First-principles data

- CsLuCdSe3 [Cmcm, no. 63]: SCAN hole effective mass (harmonic mean over directions) 0.507 m₀
- CdZn4SeTe4 [Cm], +3.6% shear strain between [0001] and [1-100]: DFT (PBEsol) (remark: doubtful: it relaxed to a cell whose proportions differ from the given one's by over 8%) hole effective mass (harmonic mean over directions) 0.237 m₀, E_strain 2.041 meV atom⁻¹, shearing stress 0.643 GPa